Calculated properties

Calculations on MnU2N3 (space group Immm) with DFT (r2SCAN) yield a Mn atomic magnetic moment μ(Mn) of -2.29 μ_B and a U atomic magnetic moment μ(U) of 1.61 μ_B.
Calculations on trigonal VMo₂Se₂S₄ (space group P3m1) with r²SCAN+rVV10 yield a V atomic magnetic moment μ(V) of 0.97 μ_B.
With r²SCAN+rVV10, we obtain for rhombohedral CaLa₂N (space group R3m) a Ca atomic magnetic moment μ(Ca) of 0.12 μ_B.
With r²SCAN+U, we obtain for monoclinic CaAgNiF₆ (space group C2/c) an Ag atomic magnetic moment μ(Ag) of -0.56 μ_B and a Ni atomic magnetic moment μ(Ni) of 1.67 μ_B.
Calculations on VW3P8 (space group Cm) with DFT (r2SCAN) yield a V atomic magnetic moment μ(V) of 0.42 μ_B.
With DFT (r2SCAN), we obtain for Sc12Fe6In (space group Im-3) a Sc atomic magnetic moment μ(Sc) of -0.18 μ_B, a Fe atomic magnetic moment μ(Fe) of 2.08 μ_B and an In atomic magnetic moment μ(In) of 0.03 μ_B.
Calculations on monoclinic Na₄CoPd₃O₈ (space group C2/m) with r²SCAN+U yield a Co atomic magnetic moment μ(Co) of 1.19 μ_B.
With DFT (r2SCAN), we obtain for tetragonal MnPd₇Te₂ (space group I4/mmm) a Mn atomic magnetic moment μ(Mn) of 4.28 μ_B.
Calculations on tetragonal Fe₅GaGe₂ (space group I4/mmm) with DFT (r2SCAN) yield a Ga atomic magnetic moment μ(Ga) of -0.06 μ_B and a Ge atomic magnetic moment μ(Ge) of -0.06 μ_B.
Calculations on orthorhombic EuPdZn (space group Pnma) with DFT (r2SCAN) yield a Eu atomic magnetic moment μ(Eu) of 6.79 μ_B and a Pd atomic magnetic moment μ(Pd) of -0.03 μ_B.
Calculations on tetragonal CoPt₅ (space group P4/mmm) with DFT (r2SCAN) yield a Co atomic magnetic moment μ(Co) of 2.27 μ_B.
Calculations on orthorhombic Ti₆NbGa₅ (space group Immm) with DFT (r2SCAN) yield a Nb atomic magnetic moment μ(Nb) of -0.09 μ_B.
With r²SCAN+rVV10, we obtain for rhombohedral GdNb₆Cl₁₈ (space group R3̄) a Gd atomic magnetic moment μ(Gd) of 6.95 μ_B and a Nb atomic magnetic moment μ(Nb) of 0.07 μ_B.
With DFT (r2SCAN), we obtain for trigonal ZnCrPuO₆ (space group P3̄1c) a Cr atomic magnetic moment μ(Cr) of 2.10 μ_B, a Pu atomic magnetic moment μ(Pu) of 1.70 μ_B and an O atomic magnetic moment μ(O) of -0.10 μ_B.
With DFT (r2SCAN), we obtain for monoclinic Eu₂AmTaO₆ (space group P2₁/c) a Eu atomic magnetic moment μ(Eu) of 6.57 μ_B, an Am atomic magnetic moment μ(Am) of 5.64 μ_B and a Ta atomic magnetic moment μ(Ta) of 0.04 μ_B.
With r²SCAN+U, we obtain for monoclinic LiBaVF₆ (space group C2) a V atomic magnetic moment μ(V) of 1.54 μ_B.
Calculations on trigonal TlCaVCl₆ (space group P312) with r²SCAN+U+rVV10 yield a V atomic magnetic moment μ(V) of 1.76 μ_B.
Calculations on trigonal NbNi₈Pt₃ (space group P3m1) with DFT (r2SCAN) yield a Nb atomic magnetic moment μ(Nb) of -0.08 μ_B.
Calculations on EuMnOTe2 (space group C2/m) with DFT (r2SCAN) yield a Eu atomic magnetic moment μ(Eu) of 6.45 μ_B and an O atomic magnetic moment μ(O) of -0.04 μ_B.
Calculations on cubic Hf₂CoNi (space group Fm3̄m) with DFT (r2SCAN) yield a Hf atomic magnetic moment μ(Hf) of -0.15 μ_B, a Co atomic magnetic moment μ(Co) of 1.39 μ_B and a Ni atomic magnetic moment μ(Ni) of -0.33 μ_B.
Calculations on orthorhombic Cr₂MnFe (space group Pmmm) with DFT (r2SCAN) yield a Mn atomic magnetic moment μ(Mn) of 3.26 μ_B and a Fe atomic magnetic moment μ(Fe) of 0.11 μ_B.
Calculations on trigonal TlMgUCl₆ (space group P3̄1c) with r²SCAN+U yield a U atomic magnetic moment μ(U) of 2.72 μ_B.
With DFT (r2SCAN), we obtain for Li2AgZrF8 (space group I-4) an Ag atomic magnetic moment μ(Ag) of 0.61 μ_B.
Calculations on hexagonal FeCo₅ (space group P6̄2m) with DFT (r2SCAN) yield a Fe atomic magnetic moment μ(Fe) of 2.85 μ_B.
With DFT (r2SCAN), we obtain for orthorhombic Sc₆MnRh₅ (space group Immm) a Mn atomic magnetic moment μ(Mn) of 4.00 μ_B.
Calculations on tetragonal URhPO (space group P4/nmm) with DFT (r2SCAN) yield a U atomic magnetic moment μ(U) of 1.85 μ_B, a Rh atomic magnetic moment μ(Rh) of 0.05 μ_B and an O atomic magnetic moment μ(O) of -0.05 μ_B.
Calculations on CoPd6Cu (space group P4/mmm) with DFT (r2SCAN) yield a Co atomic magnetic moment μ(Co) of 2.34 μ_B.
Calculations on triclinic C₁₈H₁₈Eu₂N₂O₂₂ (space group P1̄) with r²SCAN+rVV10 yield a Eu atomic magnetic moment μ(Eu) of 5.97 μ_B.
Calculations on Ti2TaCo3 (space group Imma) with DFT (r2SCAN) yield a Ta atomic magnetic moment μ(Ta) of 0.13 μ_B.
With r²SCAN+rVV10, we obtain for Cs2Ac2PaS6 (space group C2/m) a Pa atomic magnetic moment μ(Pa) of 0.91 μ_B.
With r²SCAN+U+rVV10, we obtain for trigonal RbCrGe₂Cl₈ (space group P3̄) a Cr atomic magnetic moment μ(Cr) of 2.72 μ_B.
Calculations on tetragonal Ba₄TaP₄ (space group P4₂/nmc) with r²SCAN+rVV10 yield a Ba atomic magnetic moment μ(Ba) of 0.06 μ_B and a Ta atomic magnetic moment μ(Ta) of 0.09 μ_B.